DFT (PBEsol) predicts that a neutral As vacancy defect (site 1 of 4) in InGa5P2As4 in No. 6 (24 atoms per supercell) has a calculated gap between filled and empty levels of 0.000 eV.